Computed values

TiVGa6 (P4/mmm, tetragonal), (113) facet by r2SCAN+rVV10 → surface energy 1.58 J/m2